Calculated properties

Within r²SCAN+rVV10, the etch step (*N)2SiF2 + HF(g) → (*N)SiF3 + *NH (HF breaking the Si-N back bond; once the site has reacted with 1 HF; the site also has a dative bond to *NH) on a-Si₃N₄ with 4.3 NH₂/nm² and 4.3 NH/nm² (at the Si that starts bonded to F at 1.64, F at 1.68, N at 1.86, N at 1.96 and N at 1.97 Å, whose 1.86 Å bond breaks, 1.16 nm² cell) (remark: its edge-sharing tetrahedra may be unusually reactive; one patch of a glass that a learned potential made; one site of one small amorphous model; the surface is metastable, as it has a lower form) is found to have a highest occupied energy level of the slab relative to vacuum after the reaction step and removal of any gaseous product of -5.20 eV, a position of the slab's lowest empty electronic level after the step and loss of any gaseous product (vacuum level set to zero) of -1.02 eV and a post-reaction outward dipole of the simulation cell minus that of the pre-reaction surface (any gas-phase product excluded) of 0.09 e Å.

The etch step (*Si)2(*SiH)SiH + F2(g) → (*Si)(*SiH)SiHF + *SiF (F2 breaking the Si-Si back bond; biaxially strained by +2%) on H-Si(100) surface (2×1, 1 H on each dimer atom) (1.23 nm² cell) was studied in r²SCAN+rVV10 (remark: its k-points omit Γ, so the gap may be too wide), where its slab HOMO energy vs. vacuum before the reaction step equals -5.44 eV, its vacuum-aligned LUMO level of the starting slab equals -3.79 eV, its highest occupied energy level of the slab relative to vacuum after the reaction step and removal of any gaseous product equals -5.71 eV and its position of the slab's lowest empty electronic level after the step and loss of any gaseous product (vacuum level set to zero) equals -3.92 eV.